Computed values

| Compound | Space group | Case | Method | Remark | Result |
|---|---|---|---|---|---|
| Ti2NbZn | I4/mmm | - | PBEsol | - | elastic constant C13 103.1 GPa; elastic constant C33 188.3 GPa; elastic constant C44 54.63 GPa; Poisson's ratio (Hill average) 0.337; longitudinal speed of sound in a polycrystal 5.517 km/s; transverse speed of sound in a polycrystal 2.736 km/s |
| Sr2Pb2SiGe | Pmn21 | - | r²SCAN | - | energy of formation -0.35 eV/atom |
| ordered FeSi0.5Ge0.5 | P21 | - | PBEsol | - | density of states within about 0.4 eV of the Fermi level 0.882 states/eV per atom; spin polarisation near the Fermi level -30.97 %; largest spin moment on one atom 0.981 μB; energy of mixing from FeSi and FeGe in the P213 structure 32.77 meV/atom |
| Ti5B6 | Cmmm | Hf substitutional on Ti (site 3 of 3), site fraction 1/20 | r²SCAN | - | density of states within about 0.4 eV of the Fermi level 0.435 states/eV per atom |
| (0001) NiGeO3 surface | R-3 | 4.5 Å thick layer | LDA+U+SOC | - | electron affinity 3.47 eV |
| SnZnKCs | Ama2 | - | HSE03+SOC | - | mean electron mass 0.64 m_e |
| (110) AuMn2Zr3 surface | P4/mmm | 8.9 Å thick layer | HSE06 | - | density of states within about 0.2 eV of the Fermi level 0.650 states/eV per atom; spin polarisation near the Fermi level -7.96 %; largest spin moment on one atom 3.686 μB |
| Pt3Sn2S2Se8 | P3m1 | neutral antisite Sn on the Se sublattice (site 1 of 8), 45 atoms per supercell, pure elements as reference | MS1 | doubtful: it includes the strain energy of another functional's geometry | defect formation energy 1.43 eV |
| SeO2 | Pmc21 | Al substitutional on Se (site 2 of 2), site fraction 1/8 | rVV10 | - | mean distance from the doped site to its 3 nearest neighbours 1.800 Å; change in volume per atom 5.645 % |
| Zr3Ta5C8 | Cm | neutral Ta vacancy (site 4 of 5), 48-atom cell | r2SCAN+D3(BJ)-ATM+SOC | - | density of states within about 0.4 eV of the Fermi level 0.246 states/eV per atom |
| RhCuSe4 | P2/m | Fe substituting for Cu, 1 in 4 | HSE06 | - | net spin moment of the cell 2.998 μB; largest spin moment on one atom 3.176 μB |
| ordered Mg0.125Zn0.875O | C2 | neutral O vacancy (site 2 of 4), calculated in a cell of 32 atoms | HSE06 | - | calculated widest gap near the Fermi level 2.793 eV; calculated gap between filled and empty levels 2.793 eV |
| BaPtN | P42/mmc | - | HSEsol | - | density of states within about 0.4 eV of the Fermi level 0.229 states/eV per atom |
| CdLiCsSe2 | I-4m2 | - | HSE06 | - | mean electron mass 0.22 m_e |
| Zn3ZrHfSc | I4/mmm | - | HSE12s | - | calculated band gap 0.00 eV |
| RuAl3 | P42/mnm | Si substituting for Al (9-fold site), 1 in 24 | HSE06 | doubtful | net spin moment of the cell 0.000 μB; largest spin moment on one atom 0.000 μB |
| ScAgH4Cr2O10 | P-1 | neutral H self-interstitial, calculated in a cell of 36 atoms | r2SCAN+rVV10 | doubtful: differences from other cells or methods may come from unequal k-meshes, smearings or other settings | largest spin moment on one atom 0.804 μB |
| VFe3 | Fmmm | - | PBEsol | doubtful | calculated band gap 0.00 eV |
| Ga2InP3 | C2 | neutral Ga vacancy (site 1 of 2), 36 atoms per supercell, pure elements as reference | r²SCAN | - | defect formation energy 4.90 eV |
| Ca2ZnNBi | P21/m | - | rev-vdW-DF2 | doubtful: it includes the strain energy of another functional's geometry | energy of formation -0.77 eV/atom |
| L12 NbRu3 | Pm-3m | Cd substituting for Nb, 1 in 8 | r²SCAN | - | lattice constant a 3.876 Å; mean distance from the doped site to its 12 nearest neighbours 2.762 Å; change in volume per atom 0.317 % |
| Rb4IrO4 | I4/m | (100) surface, 8.2 Å film | HSE06 | not the ground state | mean distance to the nearest neighbour 2.292 Å; distance between the film's outermost nuclei 8.046 Å; shortest distance between two atoms 1.891 Å |
| rock-salt NbC | Fm-3m | Na substituting for Nb, 1 in 16 | BEEF-vdW | - | substitution energy 4.00 eV |
| BaBi2O6 | Fddd | (010) surface, 6.1 Å film | HSE06 | - | mean distance to the nearest neighbour 2.089 Å; distance between the film's outermost nuclei 4.566 Å; shortest distance between two atoms 1.940 Å |